Calculated properties

Formula & Space group & System & Functional & Remark & Result \\
\hline
monolayer-H-terminated diamond(111) (one H per top C) & - & Mo atom (in ClMoO2; bonded to 2 O and Cl, and to C of the surface) of the adsorbed product of the step C-H* + MoO2Cl2 → C-MoO2Cl* + HCl, coverage 1.14 per nm² & r2SCAN ΔSCF on r2SCAN+rVV10 geometries & not checked against measurements; the product may have lower forms; less sure for a transition metal in a compound & Mo 3d5/2 core-level shift in the initial-state approximation, referenced to Mo with 2 O and 2 Cl bonded neighbours in gaseous MoO$_2$Cl$_2$ -1.68 eV \\
F_i point defect near the interface of a-HfO$_2$ on a-InGaZn$_4$O$_7$ & - & 0.4 Å into the amorphous InGaZn4O7 from interface 2, bonded to 2 Hf at charge +1, bonded to 1 Hf at charge -1, Fermi level at the VBM of amorphous InGaZn4O7, against F2 molecules & HISS & one site in one model; its depth differs with its charge; not checked against measurements & formation energy, charge state -1 0.62 eV \\
monoclinic ZrO2 & P21/c & Nb on Zr's site next to a vacancy of O, charge +1, on the O site with 3 Zr at 2.05 to 2.16 Å, atom: Zr with 6 O at 2.03 to 2.27 Å, 2.1 Å from the defect & PBEsol ΔSCF on r2SCAN geometries & such values missed their lab check, which had only other elements & ΔBE(Zr 3d) vs. defect-free bulk -0.47 eV \\
gallium zinc oxide (amorphous, 5 Ga per 1 Zn) & - & Ga atom (with a share of the trapped electrons; neighbours O at 1.85, 1.90, 1.98 and 2.34 Å; nearest metal Ga at 2.39 Å; 4.15 Å from the defect) at interstitial H (charge -1; as a hydroxyl; nearest metals Ga at 2.4 Å, Zn at 2.5 Å, Zn at 2.5 Å, Ga at 2.6 Å and Ga at 2.7 Å) & DFT (r2SCAN) & such values missed their lab check; a learned potential made the glass; metals trap two of the electrons; includes a lasting rearrangement of the glass & ⁷¹Ga quadrupolar coupling constant C_Q -24.4 MHz; η$_Q$ 0.29 \\
aqueous Al-Sb scission with H$_3$PO$_4$ as the etching species (Al(OH)$_2$(H$_2$O)-SbH$_2$ cluster for AlSb) & - & 3 further explicit waters, etchant at 1 mol/L, an alternative to the lowest path found, a path on which the metal first binds the new group & LC-ωPBE-D3(BJ)/SMD//B3LYP-D4 & this method missed its lab check; the metal has fewer neighbors than in many solids, so may react far more easily than its film; the metal may hold too few waters; ωB97M-V's barriers on metals are below measured ones & Gibbs free energy of activation ΔG‡ at 25 °C for the greatest climb from the reactants or any previously reached minimum 40.0 kJ/mol \\
conversion of adsorbed Ti(N(CH$_3$)$_2$)2(NH$_3$)Cl$_2$ into adsorbed Ti(N(CH$_3$)$_2$)2(NH$_3$)Cl plus adsorbed Cl on the (100) surface of TiN terminated by both N and Ti & - & - & harmonic transition-state theory on optB88-vdW//rev-vdW-DF2 & the same calculation in rev-vdW-DF2 missed its lab check on barriers & log10 k$_{fwd}$ (s⁻¹) at 200 °C 2.2; log10 k$_{fwd}$ (s⁻¹) at 300 °C 3.9; log10 k$_{fwd}$ (s⁻¹) at 400 °C 5.2 \\
MgZn$_7$Se$_8$ & F-43m & C replacing Se ($\mathrm{C_{Se}}$), an ordered alloy, on the 16e site with 3 Zn + 1 Mg neighbours at a mean 2.47 Å & DD-RSH-CAM & - & minimum C–Zn interatomic distance in charge state -1 2.00 Å; magnitude of the C displacement from its lattice site for defect charge -1 0.12 Å; minimum C–Zn interatomic distance in charge state -2 1.95 Å; magnitude of the C displacement from its lattice site for defect charge -2 0.08 Å \\
Br on one N site 0.8 Å below the N-terminated ε-TaN(10-11) surface & - & Br relaxes off the site & rev-vdW-DF2 & metastable, as the impurity lies lower away from the site & vertical offset of Br above the highest atoms of the clean substrate 1.42 Å; off-centre displacement of the bromine atom 2.33 Å; d$_{min}$(Br–Ta) 2.59 Å; net Bader charge of Br -0.57 e; maximum displacement of the host atoms 0.15 Å \\